First-principles data

r²SCAN predicts that Ti2MoSiGe5 in C2 has a ΔHf of -0.32 eV/atom.
PBEsol predicts that GaIrRuCr in R3m, rhombohedral (uniaxially strained by +2% along [11̄00], zero transverse strain) has a largest atomic spin magnetic moment of 2.196 μ_B, an E(ε) − E(0) of 7.103 meV/atom and a uniaxial stress (tension positive) of 8.327 GPa.